PbSe, 2D sheet, 2L, θ = 0°, Pb-over-hollow registry by HSE06@PBE (remark: doubtful) => E_vac − E_CBM 5.6 eV
GeBi2Te4, 2D sheet, bilayer, parallel stacking, Te over Bi by DFT-PBE => E_vac − E_CBM 3.9 eV
ordered AlSe0.5S0.5, 2D sheet, bilayer, parallel stacking, Se over S by DFT-HSE06 (remark: doubtful) => E_vac − E_CBM 3.9 eV
Bi2Te3, 2D sheet, 2L, θ = 0°, Te aligned over a deeper Te atom by DFT-HSE06 => E_vac − E_CBM 4.3 eV
Bi2S3, 2D sheet, bilayer, parallel stacking, S over Bi by HSE06@PBE => E_vac − E_CBM 5.1 eV
SnS2, 2D sheet, bilayer, 180° twist, S on top of S by DFT (LDA) => E_vac − E_CBM 5.5 eV
ordered In0.5Ga0.5S, 2D sheet, bilayer, 180° twist, S above a hollow site by DFT-r2SCAN (remark: doubtful) => E_vac − E_CBM 4.8 eV
GeSb2S4, 2D sheet by MS2 (remark: doubtful) => E_vac − E_CBM 4.9 eV
PbBi2Te4, 2D sheet, 2L, θ = 0°, Te aligned over a deeper Te atom by DFT (LDA) => E_vac − E_CBM 4.7 eV
Sb2Se2Te, 2D sheet, bilayer, parallel stacking, Se over Te by PBE+D3(BJ) (remark: doubtful) => E_vac − E_CBM 4.1 eV
GeC, 2D sheet by DFT-HSE06 => E_vac − E_CBM 2.4 eV
Ga2TeSe, sheet, two layers, turned 180°, Te over Ga by DFT (LDA) (remark: doubtful) => E_vac − E_CBM 4.8 eV
GaSe, 2D sheet by PBE+D3(BJ) => E_vac − E_CBM 3.8 eV
Sb2Se3, 2D sheet, 2L, θ = 0°, Se aligned over a deeper Se atom by revPBE+D3(BJ) => E_vac − E_CBM 4.8 eV
MoS2, 2D sheet, double layer, interlayer rotation 180°, S at the Mo top site by DFT (LDA) => E_vac − E_CBM 4.5 eV
WSe2, 2D sheet, bilayer, 180° twist, Se above a hollow site by PW91 => E_vac − E_CBM 3.6 eV
WSeTe, sheet, two layers, turned 180°, Te over a hollow by BLYP (remark: doubtful) => E_vac − E_CBM 4.3 eV
BiSbSeTe2, 2D sheet, bilayer, parallel stacking, Te over Sb by HSE03 (remark: doubtful) => E_vac − E_CBM 4.4 eV
GaS, sheet, two layers, turned 180°, S over a hollow by DFT (LDA) => E_vac − E_CBM 4.2 eV
InTe, 2D sheet by PBE+D3(BJ) => E_vac − E_CBM 3.8 eV
HfSe2, 2D sheet, parallel-stacked bilayer, Se on top of Se by PBE0@PBE => E_vac − E_CBM 4.4 eV
MoSTe, 2D sheet, 2L, θ = 0°, S-over-hollow registry by HSEsol (remark: doubtful) => E_vac − E_CBM 3.3 eV
BiSbTe3, sheet, two layers, parallel, Te over a deeper Te by PBE+D3 (remark: doubtful) => E_vac − E_CBM 4.5 eV
Tl2O, 2D sheet, bilayer, 180° twist, Tl on top of Tl by PBE+D3(BJ) => E_vac − E_CBM 4.0 eV
PtSe2, sheet, two layers, turned 180°, Se over a deeper Se by HSEsol (remark: doubtful) => E_vac − E_CBM 4.5 eV
BiSbSTe2, 2D sheet by r2SCAN+rVV10 (remark: doubtful) => E_vac − E_CBM 4.9 eV
Cd2AsI, 2D sheet by rSCAN (remark: doubtful) => E_vac − E_CBM 3.8 eV
VTeSe, 2D sheet by DFT-PBE (remark: doubtful) => E_vac − E_CBM 4.7 eV
SnO2, 2D sheet, parallel-stacked bilayer, O on top of O by PBE+D3(BJ) => E_vac − E_CBM 5.9 eV
WS2, 2D sheet, 2L, θ = 0°, S-over-hollow registry by r2SCAN+rVV10 (remark: doubtful) => E_vac − E_CBM 4.0 eV
ZrS2, 2D sheet, 2L, θ = 0°, S aligned over a deeper S atom by DFT (LDA) => E_vac − E_CBM 5.6 eV
PbCl2, 2D sheet, bilayer, 180° twist, Cl on top of Cl by DFT (LDA) => E_vac − E_CBM 4.4 eV